Calculated properties

crystal	space group	system	functional	remark	result
monoclinic HfO₂	-	F at the O position next to Mg at the Hf position, charge 0, spin 1/2, on the O site with 3 Hf at a mean 2.08 Å, about C1 symmetry, nucleus: O with 3 Hf at 2.03 to 2.16 Å, 2.88 Å from the atom with the most spin	HSE06	this charge is never the stable one	isotropic hyperfine parameter a for ¹⁷O -4.80 MHz; ¹⁷O anisotropic hfi parameter (A∥ − a)/2 -5.28 MHz; ¹⁷O quadrupole coupling constant -0.99 MHz; nuclear quadrupole coupling asymmetry η 0.60; site spin magnetisation (Voronoi-cell integration) 0.029 electrons; Ns↑ − Ns↓ in the atom's PAW sphere 0.001 electrons
alpha-Al2O3	R-3c	Ca on Al's site next to Ca on Al's site, charge -1, spin 1/2, about C1 symmetry, nucleus: O with 4 Al at 1.85 to 1.97 Å, 4.96 Å from the atom with the most spin	DD-PBE0 on HSE06 geometries	-	isotropic hyperfine parameter a for ¹⁷O -3.13 MHz; ¹⁷O anisotropic hfi parameter (A∥ − a)/2 -2.75 MHz; ¹⁷O quadrupole coupling constant 2.36 MHz; site spin magnetisation (Voronoi-cell integration) 0.014 electrons